Simulation summary

[r2SCAN+U] Be1 Mo2 O4 (space group Ima2): shear modulus = 100 GPa, E = 253 GPa